Simulation summary

| Formula | Symmetry | System | Method | Remark | Result |
|---|---|---|---|---|---|
| HfSiO4 | I41/amd | N on O's site next to Si on Hf's site, charge -1 | r²SCAN | - | Bader charge of Si (one atom 0.9 Å from the defect's centre) 3.14 e; Bader charge of O (one atom 1.9 Å from the defect's centre) -1.59 e; Bader charge of O (mean over 2 atoms 2.1 Å from the defect's centre) -1.59 e; Bader charge of Si (one atom 2.5 Å from the defect's centre) 3.15 e; Bader charge of Hf (one atom 2.5 Å from the defect's centre) 2.68 e; Bader charge of O (one atom 2.9 Å from the defect's centre, the lower in value of 2 sorts there) -1.53 e |
| bare W(110) | - | Si atom (in ClSi; bonded to Cl, and to 4 W of the surface) of reacted SiCl2 (split into ClSi (on W) and Cl (on W)), coverage 0.88 per nm² | r2SCAN on r2SCAN+rVV10 geometries | other products may be lower | Bader charge of Si (ground state) 0.44 e; Bader charge of Si (with the core hole, counting its charge) -0.20 e; adsorbate's gain of Bader electrons with the core hole (which overstates the charge transfer) 1.43 |
| clean β-Si3N4(10-10) slab | - | surface Si atom (bonded to 3 N, and to Cl of the adsorbate; 0.4 Å above the adsorbate-free surface's top heavy atom) beside reacted BCl3 (split into BCl2 (on N) and Cl (on Si)), adsorbate coverage of 0.76 per nm² | r2SCAN on r2SCAN+rVV10 geometries | other products may be lower | Bader charge of Si (ground state) 3.06 e; Bader charge of Si (with the core hole, counting its charge) 2.93 e |
| (2×1)-reconstructed Si(100) surface with each dimer atom capped by one F | - | surface Si atom (bonded to 3 Si, and to Ru of the adsorbate; 2.6 Å below the adsorbate-free surface's top heavy atom) beside reacted RuO4 (split into O2Ru (on Si) and 2 × O (on Si)), adsorbate coverage of 0.85 per nm² | r2SCAN on r2SCAN+rVV10 geometries | other products may be lower | Bader charge of Si (ground state) 0.17 e; Bader charge of Si (with the core hole, counting its charge) -1.14 e |
| TiRu | Pm-3m, #221 | silicon diffusion by exchange with a vacancy, on the Ti sublattice, in a pair with one Ti vacancy | r²SCAN | - | Bader charge of Si (in the lowest state) 0.16 e; magnetic moment of Si (in the lowest state) 0 μB; relaxation volume (in the lowest state) -10.7 Å³; shortest Si-Ru distance (in the lowest state) 2.59 Å; shortest Si-Ti distance (in the lowest state) 3.00 Å |
| 4H-SiC | - | arsenic at the silicon position paired with gallium at the silicon position (As_Si–Ga_Si), 4H, 0 charge state, two Si sites coordinated by 4 C (1.88–1.89 Å) and by 4 C (1.89–1.90 Å) respectively | r²SCAN | - | Bader charge of Si (mean over 2 atoms 3.4 Å from the defect's centre) 2.77 e; Bader charge of Si (mean over 2 atoms 4.1 Å from the defect's centre) 2.77 e; Bader charge of Si (mean over 2 atoms 4.4 Å from the defect's centre) 2.79 e |
| bare, unpassivated NiSi(010) (space group No. 62, Pnma setting, b shortest) | - | surface Si atom (bonded to H, 4 Ni and Si; 0.1 Å above the adsorbate-free surface's top heavy atom) beside intact adsorbed AlHMe2, adsorbate coverage of 0.89 per nm² | r2SCAN on r2SCAN+rVV10 geometries | the thin slab distorts; the surface is metastable, as it has a lower form; partly dissociated, with a bond stretched by over 18%; at best metastable, as a reacted form is lower | Bader charge of Si (ground state) 0.73 e; Bader charge of Si (with the core hole, counting its charge) -0.12 e |
| rutile GeO2 | - | antimony at the germanium position paired with silicon at the germanium position (Sb_Ge–Si_Ge), charge +1, atom: Si with 6 O at 1.76 to 1.85 Å, part of the defect | r²SCAN | - | Bader charge of Si (ground state) 3.25 e |